According to DFT-r2SCAN, CoPt2Ni3 in P3m1 has an electronic density of states near the Fermi level (within about 0.2 eV) of 0.915 states/eV per atom, a spin polarization near EF of -64.98 %, a VRH shear modulus G of 95.00 GPa, a Hill Young's modulus EH of 248.8 GPa, a stiffness matrix element C11 of 399.8 GPa and a stiffness matrix element C12 of 155.8 GPa.
At the vdW-DF-cx level, the neutral Hf_Pt defect in Hf2PtS6 in P-3m1 (36-atom cell, μi = μi(pure element)) (remark: doubtful: it includes the strain energy of another functional's geometry) shows an energy of formation of -2.80 eV.
According to HISS, the (100) surface plane of TaMoO4 in I4_1md (t_film = 6.9 Å) has a computed direct gap Eg,dir of 0.867 eV.
According to HSE12, the (100) surface of Co2NiAl5 in I4mm (5.9 Å film) has an E_vac − EF of 4.63 eV.
At the DFT (LDA) level, a neutral Ge-on-As antisite in La2Ni2GeAs in P-6m2 (24-atom cell) shows an electronic density of states near the Fermi level (within about 0.4 eV) of 0.804 states/eV per atom.
According to HISS, α-diplatinum silicide has an electronic density of states near the Fermi level (within about 0.4 eV) of 0.198 states/eV per atom.
At the DFT (LDA) level, an atomically thin sheet of Sn2PtS6 in C2/m (2 monolayers) shows an orientationally averaged effective hole mass (harmonic average) of 0.498 m_e.
According to mBEEF, Ca5In in P4/mmm has an electronic density of states near the Fermi level (within about 0.4 eV) of 0.794 states/eV per atom.
According to HSEsol+SOC, the (110) surface plane of CsRbAu2 in Amm2 (t_film = 12.1 Å) has an E_vac − E_VBM of 3.01 eV.
According to DFT (LDA), the neutral Ta_W defect in Ta2WAl in P4/mmm (32-atom cell, μi = μi(pure element)) (remark: doubtful: it includes the strain energy of another functional's geometry) has an energy of formation of -0.15 eV.
At the DFT-PBEsol level, the neutral V_Bi defect (site 1 of 3) in RhAu2Bi4 in C2/m (supercell of 28 atoms) shows an electronic density of states near the Fermi level (within about 0.4 eV) of 0.522 states/eV per atom.
At the DFT-PBEsol level, the neutral Cd_i defect in MgCdS2 in Pmc2_1 (32-atom cell, μi = μi(pure element)) shows an energy of formation of 2.42 eV.
At the r2SCAN+D4 level, the (11-20) surface plane of SrHOI in P6_3mc (t_film = 4.2 Å) shows an E_vac − E_VBM of 6.29 eV.
According to DFT-r2SCAN, the (001) surface of CaLa4N4 in I4/m (7.9 Å film) has an E_vac − EF of 2.16 eV.
According to DFT-PBEsol, the (010) surface of La3Co2Ge4 in C2/m (6.2 Å film) has a computed energy gap of 0.00 eV.
According to rev-vdW-DF2, the I_Te defect (site 1 of 3) in Hf5Te8 in C2/m (1 of 16 replaced) has an electronic density of states near the Fermi level (within about 0.4 eV) of 0.524 states/eV per atom.